SrIr2In2 (I4/mmm)
functional: HSE06
near-Fermi-level density of states (DOS, window half-width ≈ 0.2 eV): 0.336 states/eV per atom

2H-ScCuO2 (P6_3/mmc), W-for-Sc substitution, substituted fraction x = 1/8
functional: rSCAN
M_tot per cell: 3 μ_B
maximum atom-resolved spin moment: 2.159 μ_B

Tl2HgSnTe4 (I-42m), (100)-oriented surface, 4.2 Å slab
functional: WC
remark: doubtful: it includes the strain energy of another functional's geometry
specific surface energy: 0.23 J m-2

Co3Si (P6_3/mmc), Sb-for-Co substitution, substituted fraction x = 1/18
functional: r²SCAN
ΔE_sub: 2.11 eV

Sc3In2Al3N8 (P2/m), neutral N vacancy (site 1 of 3), simulation box of 32 atoms
functional: r²SCAN
average nearest-neighbor outward relaxation at the defect site: 0.065 Å
max. displacement of host atoms: 0.114 Å

zinc-blende InP (F-43m), (110) surface, 18.7 Å film
functional: PBEsol
specific surface energy: 0.70 J m-2
lab value: surface energy = 0.86 J/m² ((110) face, fracture surface energy)

Mg2Ta2O7 (P-1), (010) surface, 10.3 Å film
functional: PBEsol
ionization potential (IP): 6.71 eV

CaRu2Ga3 (Cmcm), Pd-for-Ru substitution, substituted fraction x = 1/8
functional: r²SCAN
near-Fermi-level density of states (DOS, window half-width ≈ 0.4 eV): 0.508 states/eV per atom

Ga4Al4N5As3 (Cm), neutral antisite Ga on the As sublattice (next to 4 Ga), supercell size: 32 atoms, reference: pure elements
functional: WC
remark: doubtful: it includes the strain energy of another functional's geometry
defect formation enthalpy ΔH_f: 0.67 eV

Ir3RhIn4 (I4/mmm)
functional: r²SCAN
unit cell dimension a: 4.588 Å
lattice parameter c: 12.68 Å
mass density: 14.17 g/cc
average nearest-neighbor distance ⟨d_NN⟩: 2.782 Å
separation of the closest pair of atoms: 2.780 Å

Sc2NiAl4Ge2 (I4/mmm), (101)-oriented surface, 7.8 Å slab
functional: HSEsol
remark: doubtful: it includes the strain energy of another functional's geometry
specific surface energy: 1.47 J m-2

Mn (P6_3/mmc)
functional: vdW-DF2
computed band gap E_g: 0.00 eV
lab value: Mn (phase not stated): band gap = 0 eV (a metal, no gap)

BeHgS2 (P-4m2), In-for-Hg substitution, substituted fraction x = 1/8
functional: LDA
remark: doubtful: it includes the strain energy of another functional's geometry
ΔE_sub: 0.38 eV

Mn6Co5Ga (Cmmm), (010)-oriented surface, 6.0 Å slab
functional: PBEsol
near-Fermi-level density of states (DOS, window half-width ≈ 0.2 eV): 1.259 states/eV per atom
maximum atom-resolved spin moment: 3.248 μ_B

Zr4RuRh (P4/mmm), (101)-oriented surface, 9.4 Å slab
functional: r²SCAN+SOC
vacuum work function: 3.00 eV

SrMgAu (Pnma), (001)-oriented surface, 17.8 Å slab
functional: PBEsol
computed band gap E_g: 0.00 eV

Ca2NiN2 (I4/mmm), O-for-N substitution, substituted fraction x = 1/12
functional: PBEsol
remark: doubtful: it relaxed to a cell whose proportions differ from the given one's by over 8%
M_tot per cell: 0.934 μ_B
maximum atom-resolved spin moment: 0.943 μ_B

Hf2TiSe4Te2 (C2/m)
functional: r²SCAN+D3(BJ)
average layer-to-layer distance: 6.457 Å

beta-CuCNS (P6_3mc), Bi-for-Cu substitution, substituted fraction x = 1/8
functional: PBEsol
mean distance between the dopant and the closest atom: 2.414 Å

IrNi3Si2 (Pmc2_1), neutral Ir vacancy, supercell size: 24 atoms, reference: pure elements
functional: r²SCAN
defect formation enthalpy ΔH_f: 1.33 eV

ScAu4 (I4/m)
functional: HSE06
near-Fermi-level density of states (DOS, window half-width ≈ 0.2 eV): 0.238 states/eV per atom

Sr2Sn3O8 (C2/m), (110)-oriented surface, 5.6 Å slab
functional: HSE06
specific surface energy: 1.03 J m-2

MgV2Ir3 (P4/mmm), (110)-oriented surface, 9.9 Å slab
functional: PBEsol
near-Fermi-level density of states (DOS, window half-width ≈ 0.2 eV): 0.885 states/eV per atom

SnPt3S4Se4 (P3m1), neutral antisite Sn on the Pt sublattice (site 2 of 3), simulation box of 36 atoms
functional: r²SCAN+D3(BJ)
average nearest-neighbor outward relaxation at the defect site: 0.157 Å
max. displacement of host atoms: 0.165 Å